First-principles data

The (2 1 1) surface of Rh₆La₂B (Fm3̄m, #225) was studied in DFT (r2SCAN), where its work function equals 3.6 eV.

Within r²SCAN+rVV10, the (011̄1) surface of SnTe₂ (P3̄m1, #164) is found to have a work function of 5.3 eV.

Within DFT (r2SCAN), the (0 1 0) surface of NbSmB₄ (Cmmm, #65) is found to have a work function of 3.1 eV.

Within DFT (r2SCAN), the (10-12) surface of V5P3 (P63/mcm) is found to have a work function of 4.4 eV.

Within DFT (r2SCAN), the (112̄0) surface of CrMn₃Se₆ (R3̄, #148) is found to have a work function of 5.4 eV.

The (1 0 2) surface of Sn₂Cu₂Y (P4/nmm, #129) was studied in DFT (r2SCAN), where its work function equals 4.2 eV.

Within DFT (r2SCAN), the (0001) surface of Co₂Y₂I (P6₃/mmc, #194) is found to have a work function of 3.5 eV.

The (1 0 1) surface of VNbP (Pnma, #62) was studied in DFT (r2SCAN), where its work function equals 4.0 eV.

Within DFT (r2SCAN), the (0 1 1) surface of Y₃CBi (Cmcm, #63) is found to have a work function of 2.8 eV.

Within DFT (r2SCAN), the (2 0 3) surface of TlEr₃S (Pnma, #62) is found to have a work function of 3.4 eV.

The (0 1 3) surface of Zr₆ON₂ (Pnnm, #58) was studied in DFT (r2SCAN), where its work function equals 3.4 eV.

The (103) surface of Sc3AsS2 (Immm) was studied in DFT (r2SCAN), where its work function equals 3.1 eV.

Within DFT-PBEsol, the (1 0 1) surface of MnZrSi₂ (Immm, #71) is found to have a work function of 3.4 eV.

Within DFT (r2SCAN), the (1 1 6) surface of Al₂Ga₂La (I4/mmm, #139) is found to have a work function of 3.9 eV.

The (130) surface of LaSnBi (Cmcm) was studied in r²SCAN+rVV10, where its work function equals 3.8 eV.

Within DFT (r2SCAN), the (1 0 3) surface of Pr₂Ca (I4/mmm, #139) is found to have a work function of 3.1 eV.

The (1 0 1) surface of VTaB₃ (Cmcm, #63) was studied in DFT (r2SCAN), where its work function equals 4.4 eV.

Within DFT (r2SCAN), the (041) surface of Hf2ZnN (Cmcm) is found to have a work function of 4.0 eV.

The (110) surface of SnV2O6 (P42/mnm) was studied in DFT (r2SCAN), where its work function equals 5.4 eV.

Within DFT (r2SCAN), the (2 0 1) surface of Ru₅Si₃ (Pbam, #55) is found to have a work function of 4.9 eV.

Within DFT (r2SCAN), the (150) surface of BaPdGe2 (Cmcm) is found to have a work function of 3.4 eV.

Within DFT (r2SCAN), the (1 3 0) surface of Sn₂PdCa (Cmcm, #63) is found to have a work function of 3.7 eV.

Within DFT (r2SCAN), the (1 5 2) surface of V₅C₂ (C2/m, #12) is found to have a work function of 4.0 eV.

Within DFT (r2SCAN), the (1 0 3) surface of CoCu₂YBa₂O₇ (Pmmm, #47) is found to have a work function of 4.2 eV.